- Ru4Ge3Si (R3), -1% biaxial strain in the (0001) plane: rev-vdW-DF2 (remark: doubtful: the gap is so narrow that the bands may be crossed or inverted) computed E$_g$ 0.1 eV